Calculated properties

[HISS] a Si dangling bond (backed by two O and one Si) with added O near the interface of SiO2 on Si(110), 1.4 Å into the amorphous SiO2 from interface 1 (remark: one site in one model; the site was built around H, so may be tight; a lower structure may be missing; the passivant also bonds to other atoms; not checked against measurements): binding energy (positive if bound) relative to a free O atom (charge -1 before and after) = 8.73 eV, binding energy (positive if bound) relative to a free O atom (Fermi level at the VBM of Si) = 6.04 eV, binding energy (positive if bound) relative to a free O atom (Fermi level at mid-gap of Si) = 7.45 eV, binding energy (positive if bound) relative to a free O atom (Fermi level at the CBM of Si) = 8.22 eV
[HSE06] Si dangling bond (backed by two Ge and one Si) with added O near the interface of HfO2/SiO2 on Si0.75Ge0.25(001) strained to Si, 0.6 Å into Si0.75Ge0.25 from interface 4, the lower-side (001) Si0.75Ge0.25–SiO2 interface (remark: one site in one model; the site was built around H, so may be tight; a lower structure may be missing; the passivant also bonds to other atoms; not checked against measurements): binding energy (positive if bound) relative to a free O atom (charge -1 before and after) = 7.55 eV, binding energy (positive if bound) relative to a free O atom (Fermi level at the VBM of Si0.75Ge0.25) = 7.06 eV, binding energy (positive if bound) relative to a free O atom (Fermi level at mid-gap of Si0.75Ge0.25) = 7.51 eV, binding energy (positive if bound) relative to a free O atom (Fermi level at the CBM of Si0.75Ge0.25) = 7.55 eV
[HISS] Si dangling bond with three C neighbors and an added O atom near the polar 4H-SiC/SiO2 interface, distance from interface 1 0.8 Å, within 4H-SiC, (0001) Si-face in contact with SiO2 (remark: one site in one model; the site was built around H, so may be tight; a lower structure may be missing; the passivant also bonds to other atoms; not checked against measurements): binding energy (positive if bound) relative to a free O atom (charge -1 before and after) = 7.11 eV, binding energy (positive if bound) relative to a free O atom (Fermi level at mid-gap of 4H-SiC) = 5.25 eV, binding energy (positive if bound) relative to a free O atom (Fermi level at the CBM of 4H-SiC) = 7.11 eV
[HSE06] Si4O5N2 on Si(001), Si dangling bond (backed by three Si, a model of the Pb1 centre) with added O near the interface, 1.1 Å into the Si from interface 2 (remark: one site in one model; the site was built around H, so may be tight; a lower structure may be missing; the passivant also bonds to other atoms; a nearby site is lower; a lower state of another sort isn't counted; includes a wider rearrangement of the stack; not checked against measurements): binding energy (positive if bound) relative to a free O atom (charge +1 before and after) = 4.69 eV, binding energy (positive if bound) relative to a free O atom (charge 0 before and after) = 4.64 eV, binding energy (positive if bound) relative to a free O atom (Fermi level at the VBM of Si) = 4.69 eV
[r²SCAN] an N vacancy with added O near the interface of SiO2 on the polar faces of GaN, 1.3 Å into the GaN from interface 1, the Ga face, (0001), of GaN against SiO2 (remark: one site in one model; the defect moves or rebonds away from this site; not checked against measurements): binding energy (positive if bound) relative to a free O atom (charge +1 before and after) = 7.22 eV
[r²SCAN] an N vacancy with added O near the interface of Si3N4 on Si(001), 0.1 Å into the Si from interface 1 (remark: one site in one model; not checked against measurements): binding energy (positive if bound) relative to a free O atom (charge +1 before and after) = 8.47 eV, binding energy (positive if bound) relative to a free O atom (charge 0 before and after) = 8.29 eV, binding energy (positive if bound) relative to a free O atom (charge -1 before and after) = 7.91 eV, binding energy (positive if bound) relative to a free O atom (Fermi level at the VBM of Si) = 8.47 eV, binding energy (positive if bound) relative to a free O atom (Fermi level at mid-gap of Si) = 8.29 eV, binding energy (positive if bound) relative to a free O atom (Fermi level at the CBM of Si) = 8.09 eV